Calculated properties

[r²SCAN ΔSCF on HSE06 geometries] Si3N4 on the polar faces of GaN, Si atom (bonded to 4 N at 1.70 to 1.89 Å; 2.8 Å from the defect's centre; 2.2 Å into the amorphous Si3N4 from the interface at the Ga face (0001) of GaN) at an N dangling bond (backed by two Si) (charge 0; spin moment 1 μB; 3.3 Å into the amorphous Si3N4 from the interface at the Ga face (0001) of GaN) in a stack (remark: atoms' shifts narrowly missed their lab check; one small model of the interface; the mean of any spin-split line; the frozen core made Si's shifts 12% too large in test molecules): Si 2p binding energy shift relative to the average inside the defect-free amorphous Si3N4 = 0.16 eV
[rev-vdW-DF2] Mo(C6H6)(CO)3 adsorbed on Mo(110) with an O precoverage of 9.1 nm⁻², A = 1.75 nm²: shortest Mo_ads–Mo_surf distance = 2.82 Å, nearest-neighbour C_ads–Mo_surf distance = 2.18 Å, nearest-neighbour O_ads–Mo_surf distance = 2.14 Å, largest Mo-C bond length inside the adsorbate = 2.39 Å, r_max(C–C), adsorbate-internal bonds = 1.42 Å, largest C-O bond length inside the adsorbate = 1.35 Å
[DFT-HSE06] amorphous Ga-Zn oxide (Ga:Zn = 1:1), O vacancy (charge +1; the missing O was bonded to 1 Ga and 2 Zn; nearest metals Zn at 1.7 Å, Ga at 1.9 Å, Zn at 2.1 Å, Ga at 3.1 Å and Ga at 3.4 Å) (remark: not checked against measurements; a learned potential made the glass): energy measured from the midpoint of the two neighbouring charge states' energies (never thermodynamically stable if positive) = 1.63 eV
[DFT (LDA)] α-In2Se3-type monolayer of AlInTe3 (Te-Al-Te-In-Te from the bottom), relative to polar (tetrahedral site at bottom), AbCaB stacking with both metal sites octahedral and the middle anion centred, polar lattice (remark: not checked against measurements; the gap closes away from the polar form, so it's sensitive to the k-mesh): ΔE_tot w.r.t. the polar polymorph = 114.60 meV per 5-atom cell